DFT results

| crystal | space group | method | compression modulus [GPa] |
|---|---|---|---|
| Y3Mg3CuAg2 | P-62m | r²SCAN | 62 |